Relaxed structures from a DFT study of SiH3CH3 adsorbed on Si-terminated CoSi2(111) precovered with 16.1 Si per nm²

They can include metastable forms and reference structures, such as a clean host or a free molecule. Learned potentials proposed many of the starting structures, and made any amorphous part.

A slab (CCo36H6Si91), relaxed in rev-vdW-DF2 with the first 54 atoms held:
134
Lattice="11.3475 0 0 -5.6737 9.8272 0 0 0 32.5" pbc="T T F"
Si 0 2.184 6
Si 3.783 2.184 6
Si 7.565 2.184 6
Si -1.891 5.46 6
Si 1.891 5.46 6
Si 5.674 5.46 6
Si -3.782 8.735 6
Si 0 8.735 6
Si 3.783 8.735 6
Co 1.891 1.092 6.772
Co 5.674 1.092 6.772
Co 9.456 1.092 6.772
Co 0 4.368 6.772
Co 3.783 4.368 6.772
Co 7.565 4.368 6.772
Co -1.891 7.643 6.772
Co 1.891 7.643 6.772
Co 5.674 7.643 6.772
Si 0 0 7.544
Si 3.783 0 7.544
Si 7.565 0 7.544
Si -1.891 3.276 7.544
Si 1.891 3.276 7.544
Si 5.674 3.276 7.544
Si -3.783 6.552 7.544
Si 0 6.552 7.544
Si 3.783 6.552 7.544
Si 1.891 1.092 9.088
Si 5.674 1.092 9.088
Si 9.456 1.092 9.088
Si 0 4.368 9.088
Si 3.783 4.368 9.088
Si 7.565 4.368 9.088
Si -1.891 7.643 9.088
Si 1.891 7.643 9.088
Si 5.674 7.643 9.088
Co 0 0 9.861
Co 3.783 0 9.861
Co 7.565 0 9.861
Co -1.891 3.276 9.861
Co 1.891 3.276 9.861
Co 5.674 3.276 9.861
Co -3.783 6.552 9.861
Co 0 6.552 9.861
Co 3.783 6.552 9.861
Si 0 2.184 10.633
Si 3.783 2.184 10.633
Si 7.565 2.184 10.633
Si -1.891 5.46 10.633
Si 1.891 5.46 10.633
Si 5.674 5.46 10.633
Si -3.782 8.735 10.633
Si 0 8.735 10.633
Si 3.783 8.735 10.633
Si -1.856 3.255 12.184
Si 1.926 3.256 12.183
Si 5.709 3.256 12.184
Si -3.747 6.53 12.184
Si 0.035 6.531 12.183
Si 3.817 6.531 12.183
Si -5.639 9.808 12.184
Si -1.856 9.808 12.184
Si 1.926 9.807 12.184
Co 0.029 2.167 12.948
Co 3.812 2.168 12.948
Co 7.594 2.167 12.947
Co -1.862 5.442 12.948
Co 5.703 5.442 12.948
Co -3.753 8.718 12.944
Co 0.029 8.719 12.947
Co 3.812 8.719 12.947
Co 1.92 5.443 12.951
Si 1.914 1.079 13.707
Si 5.696 1.079 13.71
Si 9.479 1.079 13.71
Si 0.023 4.355 13.711
Si 3.805 4.355 13.711
Si 7.587 4.354 13.71
Si -1.868 7.63 13.708
Si 1.914 7.63 13.71
Si 5.696 7.63 13.708
Si 7.594 2.167 15.25
Si -3.753 8.718 15.245
Si 0.029 8.719 15.25
Si 3.812 8.719 15.25
Si 0.029 2.167 15.25
Si 3.811 2.167 15.25
Si -1.862 5.442 15.25
Si 1.92 5.443 15.254
Si 5.703 5.442 15.25
Co 1.918 1.073 16.046
Co -1.866 7.628 16.047
Co 1.919 7.63 16.05
Co 5.702 7.628 16.047
Co 5.701 1.077 16.051
Co 9.483 1.077 16.051
Co 0.026 4.351 16.053
Co 3.811 4.351 16.053
Co 7.592 4.351 16.052
Si -1.868 3.262 16.78
Si 1.915 3.259 16.775
Si 5.698 3.262 16.78
Si -3.759 6.537 16.776
Si 0.023 6.539 16.774
Si 3.807 6.539 16.774
Si -5.65 9.813 16.775
Si -1.867 9.813 16.775
Si 1.915 9.815 16.778
Si 1.92 1.067 18.37
Si 5.701 1.075 18.376
Si 9.487 1.075 18.376
Si 0.027 4.348 18.378
Si 3.814 4.348 18.378
Si 7.594 4.35 18.377
Si -1.868 7.629 18.37
Si 1.92 7.628 18.374
Si 5.708 7.629 18.371
Si -1.864 3.258 19.416
Si 1.92 3.25 19.395
Si 5.704 3.258 19.417
Si -3.754 6.535 19.414
Si 0.022 6.537 19.395
Si 3.817 6.537 19.396
Si -5.645 9.809 19.415
Si -1.864 9.809 19.415
Si 1.919 9.813 19.411
H 1.914 7.643 21.872
H 0.7 4.834 22.164
H 3.118 4.831 22.171
Si 1.907 5.358 22.876
C 1.909 7.235 22.894
H 1.017 7.622 23.407
H 2.798 7.621 23.414
H 1.903 4.815 24.268

A slab (CCo36H6Si91), relaxed in rev-vdW-DF2 with the first 54 atoms held:
134
Lattice="11.3475 0 0 -5.6737 9.8272 0 0 0 32.5" pbc="T T F"
Si 0 2.184 6
Si 3.783 2.184 6
Si 7.565 2.184 6
Si -1.891 5.46 6
Si 1.891 5.46 6
Si 5.674 5.46 6
Si -3.782 8.735 6
Si 0 8.735 6
Si 3.783 8.735 6
Co 1.891 1.092 6.772
Co 5.674 1.092 6.772
Co 9.456 1.092 6.772
Co 0 4.368 6.772
Co 3.783 4.368 6.772
Co 7.565 4.368 6.772
Co -1.891 7.643 6.772
Co 1.891 7.643 6.772
Co 5.674 7.643 6.772
Si 0 0 7.544
Si 3.783 0 7.544
Si 7.565 0 7.544
Si -1.891 3.276 7.544
Si 1.891 3.276 7.544
Si 5.674 3.276 7.544
Si -3.783 6.552 7.544
Si 0 6.552 7.544
Si 3.783 6.552 7.544
Si 1.891 1.092 9.088
Si 5.674 1.092 9.088
Si 9.456 1.092 9.088
Si 0 4.368 9.088
Si 3.783 4.368 9.088
Si 7.565 4.368 9.088
Si -1.891 7.643 9.088
Si 1.891 7.643 9.088
Si 5.674 7.643 9.088
Co 0 0 9.861
Co 3.783 0 9.861
Co 7.565 0 9.861
Co -1.891 3.276 9.861
Co 1.891 3.276 9.861
Co 5.674 3.276 9.861
Co -3.783 6.552 9.861
Co 0 6.552 9.861
Co 3.783 6.552 9.861
Si 0 2.184 10.633
Si 3.783 2.184 10.633
Si 7.565 2.184 10.633
Si -1.891 5.46 10.633
Si 1.891 5.46 10.633
Si 5.674 5.46 10.633
Si -3.782 8.735 10.633
Si 0 8.735 10.633
Si 3.783 8.735 10.633
Si -1.856 3.255 12.184
Si 1.927 3.255 12.184
Si 5.709 3.256 12.183
Si -3.748 6.531 12.183
Si 0.035 6.53 12.184
Si 3.818 6.531 12.183
Si -5.638 9.807 12.184
Si -1.857 9.807 12.184
Si 1.927 9.807 12.184
Co 0.029 2.167 12.947
Co 3.811 2.167 12.948
Co 7.595 2.167 12.947
Co -1.862 5.442 12.947
Co 1.921 5.442 12.948
Co -3.754 8.718 12.948
Co 0.029 8.718 12.944
Co 3.813 8.718 12.948
Co 5.703 5.443 12.951
Si 1.914 1.079 13.711
Si 5.696 1.079 13.708
Si 9.479 1.079 13.71
Si 0.023 4.354 13.71
Si 3.805 4.354 13.711
Si 7.588 4.354 13.709
Si -1.869 7.63 13.708
Si 1.914 7.63 13.707
Si 5.696 7.63 13.711
Si 0.03 2.167 15.25
Si 7.595 2.166 15.249
Si -1.861 5.442 15.249
Si 0.029 8.718 15.245
Si 3.811 2.167 15.25
Si 1.921 5.442 15.251
Si 5.703 5.442 15.254
Si -3.753 8.718 15.25
Si 3.812 8.718 15.251
Co 5.701 1.074 16.047
Co 7.595 4.35 16.049
Co -1.862 7.628 16.047
Co 1.916 7.629 16.046
Co 1.918 1.076 16.052
Co 9.484 1.076 16.051
Co 0.028 4.351 16.051
Co 3.809 4.351 16.053
Co 5.702 7.629 16.053
Si -1.866 3.261 16.777
Si 1.915 3.261 16.78
Si 5.699 3.26 16.774
Si -3.757 6.537 16.774
Si 0.024 6.537 16.775
Si 3.805 6.539 16.775
Si -5.649 9.814 16.78
Si -1.868 9.813 16.776
Si 1.916 9.813 16.775
Si 1.921 1.075 18.377
Si 5.703 1.069 18.37
Si 9.485 1.073 18.376
Si 7.597 4.349 18.373
Si 0.031 4.352 18.376
Si 3.809 4.35 18.378
Si -1.857 7.629 18.371
Si 1.913 7.63 18.37
Si 5.702 7.629 18.378
Si -1.86 3.258 19.411
Si 1.918 3.258 19.417
Si 5.702 3.253 19.395
Si -3.749 6.539 19.396
Si 0.028 6.536 19.415
Si 3.803 6.539 19.395
Si -5.645 9.812 19.417
Si -1.862 9.81 19.414
Si 1.919 9.811 19.415
H 7.6 4.339 21.871
H 4.559 4.694 22.158
H 5.768 6.787 22.174
C 7.241 4.534 22.894
Si 5.616 5.473 22.875
H 7.128 3.565 23.401
H 8.019 5.108 23.419
H 5.141 5.736 24.267

A slab (CCo36H6Si91), relaxed in rev-vdW-DF2 with the first 54 atoms held:
134
Lattice="11.3475 0 0 -5.6737 9.8272 0 0 0 32.5" pbc="T T F"
Si 0 2.184 6
Si 3.783 2.184 6
Si 7.565 2.184 6
Si -1.891 5.46 6
Si 1.891 5.46 6
Si 5.674 5.46 6
Si -3.782 8.735 6
Si 0 8.735 6
Si 3.783 8.735 6
Co 1.891 1.092 6.772
Co 5.674 1.092 6.772
Co 9.456 1.092 6.772
Co 0 4.368 6.772
Co 3.783 4.368 6.772
Co 7.565 4.368 6.772
Co -1.891 7.643 6.772
Co 1.891 7.643 6.772
Co 5.674 7.643 6.772
Si 0 0 7.544
Si 3.783 0 7.544
Si 7.565 0 7.544
Si -1.891 3.276 7.544
Si 1.891 3.276 7.544
Si 5.674 3.276 7.544
Si -3.783 6.552 7.544
Si 0 6.552 7.544
Si 3.783 6.552 7.544
Si 1.891 1.092 9.088
Si 5.674 1.092 9.088
Si 9.456 1.092 9.088
Si 0 4.368 9.088
Si 3.783 4.368 9.088
Si 7.565 4.368 9.088
Si -1.891 7.643 9.088
Si 1.891 7.643 9.088
Si 5.674 7.643 9.088
Co 0 0 9.861
Co 3.783 0 9.861
Co 7.565 0 9.861
Co -1.891 3.276 9.861
Co 1.891 3.276 9.861
Co 5.674 3.276 9.861
Co -3.783 6.552 9.861
Co 0 6.552 9.861
Co 3.783 6.552 9.861
Si 0 2.184 10.633
Si 3.783 2.184 10.633
Si 7.565 2.184 10.633
Si -1.891 5.46 10.633
Si 1.891 5.46 10.633
Si 5.674 5.46 10.633
Si -3.782 8.735 10.633
Si 0 8.735 10.633
Si 3.783 8.735 10.633
Si -1.856 3.255 12.184
Si 1.927 3.256 12.184
Si 5.709 3.255 12.184
Si -3.747 6.531 12.184
Si 0.035 6.531 12.183
Si 3.817 6.532 12.183
Si -5.639 9.806 12.184
Si -1.855 9.806 12.184
Si 1.926 9.807 12.182
Co 0.03 2.167 12.946
Co 3.812 2.167 12.946
Co 7.595 2.167 12.948
Co -1.862 5.442 12.947
Co 1.921 5.443 12.948
Co 5.703 5.443 12.947
Co -3.753 8.718 12.947
Co 0.03 8.718 12.95
Co 3.811 8.718 12.95
Si 1.914 1.079 13.709
Si 5.696 1.079 13.708
Si 9.479 1.079 13.708
Si 0.023 4.355 13.71
Si 3.805 4.355 13.71
Si 7.588 4.355 13.71
Si -1.868 7.63 13.709
Si 1.914 7.63 13.711
Si 5.696 7.63 13.71
Si 0.031 2.168 15.248
Si 3.81 2.168 15.248
Si -1.862 5.442 15.25
Si 5.703 5.443 15.249
Si -3.753 8.718 15.249
Si 7.595 2.167 15.25
Si 1.921 5.442 15.251
Si 0.03 8.718 15.252
Si 3.812 8.718 15.253
Co 1.919 1.076 16.05
Co 5.698 1.078 16.046
Co 9.487 1.078 16.048
Co 0.027 4.351 16.05
Co -1.865 7.627 16.049
Co 3.811 4.351 16.05
Co 7.592 4.351 16.052
Co 1.919 7.625 16.055
Co 5.702 7.627 16.05
Si -1.867 3.263 16.777
Si 1.916 3.262 16.778
Si 5.698 3.262 16.777
Si -3.758 6.537 16.778
Si 0.023 6.537 16.778
Si 3.809 6.537 16.779
Si -5.648 9.813 16.777
Si -1.868 9.813 16.776
Si 1.916 9.815 16.768
Si 1.92 1.076 18.375
Si 5.696 1.08 18.369
Si 9.497 1.081 18.371
Si 3.813 4.349 18.375
Si 7.595 4.35 18.376
Si 0.03 4.35 18.375
Si -1.863 7.627 18.374
Si 1.922 7.62 18.378
Si 5.705 7.628 18.375
Si -1.861 3.261 19.416
Si 1.921 3.26 19.413
Si 5.703 3.26 19.416
Si -3.753 6.535 19.413
Si 0.026 6.534 19.41
Si 3.816 6.533 19.411
Si -5.643 9.811 19.415
Si -1.864 9.811 19.411
Si 1.924 9.817 19.37
H 1.828 7.64 21.813
H 5.972 0.502 22.039
H 3.218 9.498 22.509
Si 2.004 8.698 22.86
C 0.478 9.786 22.979
H -0.415 9.181 23.196
H 6.265 0.701 23.782
H 2.254 8.011 24.163

A slab (CCo36H6Si91), relaxed in rev-vdW-DF2 with the first 54 atoms held:
134
Lattice="11.3475 0 0 -5.6737 9.8272 0 0 0 32.5" pbc="T T F"
Si 0 2.184 6
Si 3.783 2.184 6
Si 7.565 2.184 6
Si -1.891 5.46 6
Si 1.891 5.46 6
Si 5.674 5.46 6
Si -3.782 8.735 6
Si 0 8.735 6
Si 3.783 8.735 6
Co 1.891 1.092 6.772
Co 5.674 1.092 6.772
Co 9.456 1.092 6.772
Co 0 4.368 6.772
Co 3.783 4.368 6.772
Co 7.565 4.368 6.772
Co -1.891 7.643 6.772
Co 1.891 7.643 6.772
Co 5.674 7.643 6.772
Si 0 0 7.544
Si 3.783 0 7.544
Si 7.565 0 7.544
Si -1.891 3.276 7.544
Si 1.891 3.276 7.544
Si 5.674 3.276 7.544
Si -3.783 6.552 7.544
Si 0 6.552 7.544
Si 3.783 6.552 7.544
Si 1.891 1.092 9.088
Si 5.674 1.092 9.088
Si 9.456 1.092 9.088
Si 0 4.368 9.088
Si 3.783 4.368 9.088
Si 7.565 4.368 9.088
Si -1.891 7.643 9.088
Si 1.891 7.643 9.088
Si 5.674 7.643 9.088
Co 0 0 9.861
Co 3.783 0 9.861
Co 7.565 0 9.861
Co -1.891 3.276 9.861
Co 1.891 3.276 9.861
Co 5.674 3.276 9.861
Co -3.783 6.552 9.861
Co 0 6.552 9.861
Co 3.783 6.552 9.861
Si 0 2.184 10.633
Si 3.783 2.184 10.633
Si 7.565 2.184 10.633
Si -1.891 5.46 10.633
Si 1.891 5.46 10.633
Si 5.674 5.46 10.633
Si -3.782 8.735 10.633
Si 0 8.735 10.633
Si 3.783 8.735 10.633
Si -1.856 3.257 12.184
Si 1.926 3.256 12.184
Si 5.709 3.256 12.184
Si -3.747 6.532 12.182
Si 0.035 6.532 12.183
Si 3.818 6.531 12.184
Si -5.638 9.807 12.184
Si -1.856 9.807 12.183
Si 1.926 9.806 12.184
Co 0.029 2.167 12.947
Co 3.812 2.167 12.947
Co 7.594 2.166 12.946
Co -1.862 5.444 12.949
Co 1.921 5.443 12.947
Co 5.703 5.443 12.948
Co -3.753 8.719 12.95
Co 0.029 8.718 12.948
Co 3.812 8.719 12.946
Si 1.914 1.079 13.71
Si 5.696 1.079 13.71
Si 9.479 1.079 13.709
Si 0.023 4.355 13.71
Si 3.805 4.355 13.71
Si 7.588 4.354 13.708
Si -1.869 7.631 13.711
Si 1.914 7.63 13.71
Si 5.696 7.631 13.709
Si 0.029 2.167 15.249
Si 3.812 2.167 15.25
Si 7.594 2.165 15.248
Si 1.921 5.443 15.25
Si 3.81 8.72 15.248
Si -1.862 5.443 15.252
Si 5.703 5.443 15.25
Si -3.753 8.719 15.253
Si 0.03 8.719 15.251
Co 7.592 4.348 16.046
Co 0.028 4.351 16.049
Co 5.698 7.629 16.048
Co 1.918 1.078 16.05
Co 5.701 1.078 16.05
Co 9.483 1.076 16.05
Co 3.81 4.352 16.052
Co -1.861 7.629 16.055
Co 1.919 7.628 16.05
Si -1.867 3.262 16.776
Si 1.916 3.263 16.778
Si 5.697 3.262 16.777
Si -3.759 6.537 16.768
Si 0.026 6.537 16.779
Si 3.806 6.537 16.778
Si -5.65 9.815 16.777
Si -1.867 9.816 16.779
Si 1.915 9.814 16.778
Si 1.918 1.076 18.375
Si 5.704 1.077 18.375
Si 9.485 1.075 18.375
Si 0.029 4.35 18.374
Si 7.594 4.342 18.369
Si 3.812 4.352 18.377
Si -1.857 7.63 18.378
Si 1.921 7.627 18.375
Si 5.692 7.633 18.372
Si -1.862 3.258 19.412
Si 1.919 3.26 19.413
Si 5.702 3.26 19.416
Si -3.761 6.535 19.37
Si 0.031 6.533 19.41
Si 3.809 6.535 19.416
Si -5.646 9.813 19.415
Si -1.863 9.816 19.41
Si 1.919 9.811 19.414
H -1.815 7.569 21.817
H 7.969 4.909 22.075
H -4.122 7.864 22.491
Si -2.827 7.215 22.863
C -3.013 5.352 23.014
H -2.048 4.884 23.255
H 7.621 5.095 23.81
H -2.366 7.798 24.16

A slab (CCo36H6Si91), relaxed in rev-vdW-DF2 with the first 54 atoms held:
134
Lattice="11.3475 0 0 -5.6737 9.8272 0 0 0 32.5" pbc="T T F"
Si 0 2.184 6
Si 3.783 2.184 6
Si 7.565 2.184 6
Si -1.891 5.46 6
Si 1.891 5.46 6
Si 5.674 5.46 6
Si -3.782 8.735 6
Si 0 8.735 6
Si 3.783 8.735 6
Co 1.891 1.092 6.772
Co 5.674 1.092 6.772
Co 9.456 1.092 6.772
Co 0 4.368 6.772
Co 3.783 4.368 6.772
Co 7.565 4.368 6.772
Co -1.891 7.643 6.772
Co 1.891 7.643 6.772
Co 5.674 7.643 6.772
Si 0 0 7.544
Si 3.783 0 7.544
Si 7.565 0 7.544
Si -1.891 3.276 7.544
Si 1.891 3.276 7.544
Si 5.674 3.276 7.544
Si -3.783 6.552 7.544
Si 0 6.552 7.544
Si 3.783 6.552 7.544
Si 1.891 1.092 9.088
Si 5.674 1.092 9.088
Si 9.456 1.092 9.088
Si 0 4.368 9.088
Si 3.783 4.368 9.088
Si 7.565 4.368 9.088
Si -1.891 7.643 9.088
Si 1.891 7.643 9.088
Si 5.674 7.643 9.088
Co 0 0 9.861
Co 3.783 0 9.861
Co 7.565 0 9.861
Co -1.891 3.276 9.861
Co 1.891 3.276 9.861
Co 5.674 3.276 9.861
Co -3.783 6.552 9.861
Co 0 6.552 9.861
Co 3.783 6.552 9.861
Si 0 2.184 10.633
Si 3.783 2.184 10.633
Si 7.565 2.184 10.633
Si -1.891 5.46 10.633
Si 1.891 5.46 10.633
Si 5.674 5.46 10.633
Si -3.782 8.735 10.633
Si 0 8.735 10.633
Si 3.783 8.735 10.633
Si -1.856 3.256 12.184
Si 1.926 3.256 12.184
Si 5.709 3.256 12.184
Si -3.747 6.531 12.184
Si 0.035 6.531 12.184
Si 3.818 6.532 12.183
Si -5.639 9.807 12.183
Si -1.856 9.806 12.184
Si 1.927 9.807 12.183
Co 0.029 2.168 12.947
Co 3.812 2.167 12.944
Co 7.595 2.168 12.947
Co -1.862 5.443 12.947
Co 1.921 5.443 12.948
Co 5.703 5.443 12.948
Co -3.753 8.718 12.948
Co 0.03 8.718 12.948
Co 3.812 8.719 12.951
Si 1.914 1.079 13.708
Si 5.697 1.079 13.708
Si 9.479 1.079 13.71
Si 0.023 4.355 13.71
Si 3.805 4.355 13.707
Si 7.588 4.355 13.71
Si -1.868 7.63 13.71
Si 1.914 7.631 13.711
Si 5.696 7.631 13.711
Si 0.03 2.168 15.249
Si 3.812 2.166 15.246
Si 7.594 2.168 15.25
Si -1.862 5.443 15.25
Si 1.921 5.443 15.25
Si 5.703 5.443 15.25
Si -3.753 8.718 15.25
Si 0.03 8.718 15.25
Si 3.812 8.719 15.254
Co 1.921 1.077 16.047
Co 5.7 1.077 16.047
Co 9.484 1.079 16.05
Co 3.81 4.349 16.046
Co 0.028 4.353 16.051
Co 7.593 4.353 16.051
Co -1.864 7.627 16.052
Co 1.918 7.627 16.053
Co 5.703 7.628 16.053
Si -1.867 3.264 16.778
Si 1.915 3.262 16.775
Si 5.699 3.262 16.775
Si -3.757 6.538 16.78
Si 0.024 6.538 16.78
Si 3.807 6.535 16.776
Si -5.648 9.815 16.774
Si -1.867 9.813 16.776
Si 1.915 9.815 16.774
Si 1.926 1.078 18.37
Si 5.698 1.078 18.37
Si 9.486 1.077 18.374
Si 3.812 4.343 18.37
Si 0.031 4.351 18.376
Si 7.593 4.351 18.376
Si -1.862 7.627 18.377
Si 1.919 7.625 18.378
Si 5.705 7.624 18.378
Si -1.862 3.262 19.41
Si 1.921 3.258 19.415
Si 5.702 3.259 19.415
Si -3.752 6.534 19.417
Si 0.028 6.534 19.416
Si 3.812 6.527 19.396
Si -5.639 9.813 19.395
Si -1.862 9.811 19.414
Si 1.914 9.813 19.396
H 9.493 1.106 21.869
H 2.603 8.129 22.17
H 5.021 8.119 22.172
C 9.496 0.701 22.892
Si 3.814 8.651 22.879
H 8.609 1.093 23.411
H 10.39 1.085 23.404
H 3.811 8.112 24.272
